Calculated properties

ordered Hf₀.₂₅Ti₀.₇₅O₂ (P-4m2), neutral vacancy on the Ti sublattice (VTi) (site 2 of 2), 48 atoms/cell | GGA-PBE | net spin magnetisation per cell: 3.983 μB | highest spin moment of any atom: 0.609 μB
ZrO2 (P42/nmc), P substituting for O, 6.25% P | r²SCAN | net spin magnetisation per cell: 1 μB | highest spin moment of any atom: 0.288 μB
NaAlI4 (Pnma), neutral I vacancy (site 1 of 3), 24-atom cell | r²SCAN | net spin magnetisation per cell: 1.002 μB | highest spin moment of any atom: 0.202 μB
ordered Ga₀.₅Al₀.₅N (P3m1), neutral vacancy on the Ga sublattice (VGa), 36 atoms/cell | DFT-LDA | net spin magnetisation per cell: 3 μB | highest spin moment of any atom: 0.661 μB
potassium tetrafluoroaluminate (P4/mbm), neutral F self-interstitial (Fᵢ), 24 atoms/cell | PBE+D3 | net spin magnetisation per cell: 1 μB | highest spin moment of any atom: 0.544 μB
W₂MoS₃Se₃, substitutional P on the Se site (PSe) (site 3 of 3) in a sheet, 16.7% P doping | GGA-PBEsol (remark: doubtful) | net spin magnetisation per cell: 0.427 μB | highest spin moment of any atom: 0.060 μB
vacancy-ordered double perovskite potassium hexabromoplatinate(IV), substitutional S on the Br site (SBr), substitution level 1/24 | GGA-PBE | net spin magnetisation per cell: 1 μB | highest spin moment of any atom: 0.790 μB
ordered Ga₀.₅Al₀.₅P (P3m1), neutral vacancy on the Ga sublattice (VGa), 36 atoms/cell | GGA-PBEsol (remark: doubtful) | net spin magnetisation per cell: 0.249 μB | highest spin moment of any atom: 0.042 μB